At the r²SCAN level, Ba2Ni2Cu (P63mc) shows a formation energy of -0.02 eV per atom.
As measured, Ni3Ge (Pm-3m) has a formation enthalpy of -117 kJ/mol. At the r²SCAN level, Ni3Ge (Pmmn) shows a formation energy of -0.21 eV per atom.
According to HSE, Zn3Be2S5 (Cm) has a formation energy of -1.03 eV per atom.
At the r²SCAN level, Sm<sub>4</sub>MgGa<sub>6</sub>Al<sub>6</sub> (Im-3m) shows a formation energy of -0.53 eV per atom.
At the r²SCAN level, BeTi<sub>4</sub>O<sub>9</sub> (C2/c) shows a formation energy of -3.23 eV per atom.
According to r²SCAN, Na<sub>2</sub>LiTaNb<sub>2</sub>O<sub>6</sub> (R3m) has a formation energy of -2.47 eV per atom.
According to r²SCAN, PbMg<sub>4</sub>GeV<sub>2</sub>O<sub>12</sub> (I2<sub>1</sub>2<sub>1</sub>2<sub>1</sub>) has a formation energy of -2.55 eV per atom.
According to GGA-PBEsol, Ba<sub>12</sub>Hf<sub>6</sub>Zr<sub>5</sub>TiO<sub>36</sub> (Pmmm) has a formation energy of -3.39 eV per atom.
At the r²SCAN level, Co<sub>2</sub>NiInSn<sub>2</sub> (Cmmm) shows a formation energy of -0.06 eV per atom.
At the r2SCAN+U level, MoSiO<sub>4</sub> (I4<sub>1</sub>/amd) (ISPIN = 1) shows a formation energy of -2.24 eV per atom.
At the r2SCAN+U level, La<sub>2</sub>NiTiO<sub>6</sub> (P2<sub>1</sub>/c) shows a formation energy of -3.22 eV per atom.
According to r2SCAN+rVV10, TiNiSb (F-43m) has a formation energy of -0.56 eV per atom.